First-principles data

Compound; Symmetry; Functional; Energy of formation [eV/atom]
monoclinic Ge1 Sn5 V3; C2, #5; PET-OMat-S (machine-learned potential); 0.14